{"compound": "Rb2AgMoF6", "space_group": "Fm-3m", "method": "DFT-PBE", "E_f [eV/atom]": -2.24}